- Cu (Fm-3m), interstitial C paired with Zn substituting for Cu, 108-site supercell, pair separation 2.03 Å, 4 common host neighbors, C coordinated by 5 Cu: r2SCAN shortest carbon-copper distance 1.89 Å